Crystal	Case	Method	Remark	Result
a-SiO2 terminated by OH at an areal density of 4.1 nm⁻²	band of the symmetric C-H stretch of CH3 bonded to Si (3 modes per cell) at the reacting site after the step O-H* + SiMe3(OEt) → O-SiMe3* + EtOH, cell area 1.5 nm²	DFT-PBEsol	not checked against measurements; one small patch, and a learned potential made the glass; the product may have lower forms; rough, from few k-points	in-plane infrared intensity Ix + Iy per cell 4.3 km/mol
H/Si(110) (H-capped everywhere but the reacting site)	band of the Si-H stretch of SiH bonded to three Si (2 modes per cell) at the reacting site before the step Si2H6(g) → SiH3* + SiH3* (at two bonded surface atoms (bare Ge and bare Ge)), cell area 1.3 nm²	r2SCAN+rVV10	not checked against measurements; this method's intensities are noisy on Si and Ge, and weak ones by twofold or more	IR intensity per cell with the field normal to the surface 20 km/mol
(0001)-oriented β-Si3N4 with 6.0 NH2 and 6.0 NH surface species per nm²	band of the antisymmetric Mo-F stretch of F bonded to Mo (mixed with the torsion of NH2 bonded to Si; the lower in wavenumber of 2 such; one mode per cell) at the reacting site after the step N-MoF5* + NH3 → N-MoF4(NH2)* + HF (earlier: MoF6 binds at N-H and loses F as HF; one surface proton had also moved), cell area 1.5 nm²	r2SCAN+rVV10	not checked against measurements; the product may have lower forms; less sure, as it couples to atoms that were held	IR intensity per cell with the field normal to the surface 4.1 km/mol